DFT results

1. amorphous In20Si14Se66: r2SCAN+rVV10 (remark: a learned potential made the glass) dens. 4.433 g/cm³, Young's modulus E 19.2 GPa, average number of nearest neighbors per atom 3.08, average bond distance 2.525 Å, formation energy per atom -0.440 eV atom⁻¹
2. amorphous Co50Fe36Ta14: r2SCAN meta-GGA (remark: a learned potential made the glass) dens. 10.16 g/cm³, average number of nearest neighbors per atom 12.7, average bond distance 2.603 Å, formation energy per atom 0.0650 eV atom⁻¹
3. amorphous Ge40As10Te50: r2SCAN with HSE06's shift (remark: a learned potential made the glass) n(1550 nm) 4.699
4. amorphous 45.5Ta2O5-36.4La2O3-18.2HfO2 (mol%): r2SCAN meta-GGA (remark: a learned potential made the glass) static dielectric constant ε0 18.8
5. amorphous 81ZnO·19In2O3: r2SCAN meta-GGA (remark: a learned potential made the glass) static dielectric constant ε0 13.8
6. amorphous Si25C65N10 (ρ = 3.019 g/cm³): r2SCAN+rVV10 (remark: a learned potential made the glass) Young's modulus E 343 GPa, average number of nearest neighbors per atom 3.59, average bond distance 1.681 Å, formation energy per atom 0.288 eV atom⁻¹, hydrostatic pressure P 8.2 GPa
7. amorphous Fe85P15: r2SCAN meta-GGA (remark: a learned potential made the glass) dens. 7.233 g/cm³, average number of nearest neighbors per atom 12.4, average bond distance 2.570 Å, formation energy per atom -0.0556 eV atom⁻¹
8. amorphous 50Bi2O3-50Ta2O5 (mol%): r2SCAN with HSE06's shift (remark: a learned potential made the glass) computed E_Tauc 4.06 eV, n(633 nm) 2.242
9. amorphous Fe55B25Co20: r2SCAN meta-GGA (remark: a learned potential made the glass) dens. 7.491 g/cm³, average number of nearest neighbors per atom 12.2, average bond distance 2.435 Å, formation energy per atom -0.00873 eV atom⁻¹
10. amorphous 64ZnO-20WO3-16GeO2 (mol%): r2SCAN meta-GGA (remark: a learned potential made the glass) static dielectric constant ε0 12.2
11. amorphous Si19Ge10Te57S14: r2SCAN with HSE06's shift (remark: a learned potential made the glass) n(1550 nm) 3.259
12. amorphous 71SiO2-29B2O3 (mol%): r2SCAN with HSE06's shift (remark: a learned potential made the glass) computed E_Tauc 8.09 eV, n(633 nm) 1.476
13. amorphous Si86B14 oxynitride with 86% N: r2SCAN+rVV10 (remark: a learned potential made the glass) dens. 2.907 g/cm³, Young's modulus E 222 GPa, mean cationic coordination number ⟨CN⟩ 3.90, average bond distance 1.701 Å, formation energy per atom -1.26 eV atom⁻¹
14. amorphous Si0.78B0.22O0.756N0.756: r2SCAN with HSE06's shift (remark: a learned potential made the glass) computed E_Tauc 4.98 eV, n(633 nm) 1.744
15. amorphous 34.3SiO2-14.3In2O3-28.6ZnO-22.9WO3 (mol%): r2SCAN meta-GGA (remark: a learned potential made the glass) static dielectric constant ε0 10.6
16. amorphous 70SiO2-30MgO (mol%): r2SCAN meta-GGA (remark: a learned potential made the glass) formation energy per atom -2.903 eV atom⁻¹
17. amorphous C35B30N19Si16 at 2.620 g/cm³: r2SCAN+rVV10 (remark: a learned potential made the glass) Young's modulus E 277 GPa, average number of nearest neighbors per atom 3.56, average bond distance 1.655 Å, formation energy per atom -0.112 eV atom⁻¹, hydrostatic pressure P -0.45 GPa
18. amorphous Sb6Te67Se27: r2SCAN+rVV10 (remark: a learned potential made the glass) dens. 5.526 g/cm³, Young's modulus E 19.9 GPa, average number of nearest neighbors per atom 2.32, average bond distance 2.748 Å, formation energy per atom 0.0779 eV atom⁻¹
19. amorphous 87.6SiO2-12.4Na2O (mol%): r2SCAN with HSE06's shift (remark: a learned potential made the glass) computed E_Tauc 6.59 eV, n(633 nm) 1.468
20. amorphous Ge27Sb26Sn15Se32: r2SCAN with HSE06's shift (remark: a learned potential made the glass) n(1550 nm) 4.717
21. amorphous 75.8SiO2-15.5Li2O-8.7B2O3 (mol%): r2SCAN with HSE06's shift (remark: a learned potential made the glass) computed E_Tauc 7.00 eV, n(633 nm) 1.503
22. amorphous Si0.71B0.17Ba0.12O0.718N0.718: r2SCAN+rVV10 (remark: a learned potential made the glass) dens. 2.982 g/cm³, Young's modulus E 94.4 GPa, mean cationic coordination number ⟨CN⟩ 4.22, average bond distance 1.918 Å, formation energy per atom -1.93 eV atom⁻¹
23. amorphous Si69Al17Ca14 oxynitride with 25% N: r2SCAN+rVV10 (remark: a learned potential made the glass) dens. 2.695 g/cm³, Young's modulus E 113 GPa, mean cationic coordination number ⟨CN⟩ 4.37, average bond distance 1.845 Å, formation energy per atom -2.54 eV atom⁻¹
24. amorphous Si50P30B20 oxide: r2SCAN with HSE06's shift (remark: a learned potential made the glass) computed E_Tauc 7.77 eV, n(633 nm) 1.501